Simulation summary

Calculations on LiNOTi [P6̄m2, No. 187] (lattice fixed to that of LiZrNO) with DFT (PBEsol) yield a calculated min. direct gap of 0.504 eV. With DFT (PBEsol), we obtain for Ge₄ScY₃ [Cm, No. 8] a K0 of 89 GPa. With r2SCAN meta-GGA, we obtain for Cu₂HfPt [P4/mmm, No. 123] a D(E) averaged from about 0.2 eV below to about 0.2 eV above EF of 0.857 states/eV per atom. With optPBE-vdW, we obtain for ordered AlTe₀.₅Se₀.₅ [P6̄m2, No. 187] a calculated min. direct gap of 1.097 eV. With DFT (PBEsol), we obtain for Al₅As₄Bi₃In₂ [R3m, No. 160] (uniaxial [11̄00] strain of +1.6%, laterally clamped) a lowest zone-center optical phonon frequency (negative if imaginary) of 17.45 cm-1. Calculations on AsCd₂O₆Y [R3, No. 146] with GW (G0W0 from HSE06) yield a calculated min. direct gap of 4.122 eV. Calculations on PdSr₂Zn [R3m, No. 160] with DFT (PBEsol) yield a formation energy of -0.44 eV per atom. Calculations on Al₂As₂InN [P3m1, No. 156] with PET-OMat-S (machine-learned potential) yield a G_VRH of 38.95 GPa, a polycrystalline Young's modulus (Hill) of 99.64 GPa, a stiffness matrix element C11 of 135.0 GPa, a stiffness matrix element C12 of 47.10 GPa, a stiffness matrix element C13 of 38.30 GPa and a stiffness matrix element C33 of 159.6 GPa. With DFT (PBEsol), we obtain for AlGa₂InSb₄ [Amm2, No. 38] (-3% (100) biaxial strain) (remark: without LO-TO splitting) a highest Γ-point phonon frequency of 323 cm-1. Calculations on Sn3S5Te [P3m1] with rVV10 yield a lowest zone-center optical phonon frequency (negative if imaginary) of 19.35 cm-1. With HSE12s, we obtain for RuW₃ [Pm3̄n, No. 223] a calculated bandgap of 0.00 eV. With r2SCAN meta-GGA, we obtain for Li2NaTaS4 [P-42m] (+4.5% biaxial strain in the (001) plane, other dimensions held) a static dielectric constant κ of 3.7. With r2SCAN meta-GGA, we obtain for Pt2Mo-type Ni₂V an electron-phonon resistivity at 300 K of 14.5 μΩ cm. Calculations on CsMgRbSe₂ [I4̄m2, No. 119] with r2SCAN meta-GGA yield a photon energy at which the absorption coefficient reaches 10 μm⁻¹ of 2.785 eV, a reflectivity R(λ = 589 nm) of 16.89 %, an index of refraction at 589 nm of 2.392, an optical extinction coefficient at a wavelength of 589 nm of 0.091, an index of refraction at 193 nm of 1.385 and an optical extinction coefficient at a wavelength of 193 nm of 1.155. Calculations on Hf4CO3 [P4/mmm] with HISS yield a calculated bandgap of 0.00 eV. With DFT (PBEsol), we obtain for ordered Sc₀.₅In₀.₅N [P4/nmm, No. 129] a hole conductivity effective mass (directional harmonic mean) of 0.478 m0, a G_VRH of 122.4 GPa, a polycrystalline Young's modulus (Hill) of 303.6 GPa, a stiffness matrix element C11 of 376.1 GPa and a stiffness matrix element C12 of 79.27 GPa.